First-principles data

We ran r2SCAN+rVV10 on a Hf atom (in C9H24HfN3; bonded to 3 N, and to O of the surface) of the adsorbed product of the step Hf(NEtMe)4 → Hf(NEtMe)3* + NEtMe* on α-quartz SiO2(0001) with Si–O–Si bridges closing the surface and no hydroxyls (θ = 0.70 nm⁻²) (remark: the product may have lower forms) and found that its Hf-N bond length (min) is 2.02 angstrom, its length of the longest hafnium–nitrogen bond is 2.05 angstrom, its d(Hf–O_surf) is 1.94 angstrom and its z − z(top heavy atom of the adsorbate-free surface) is 3.2 angstrom.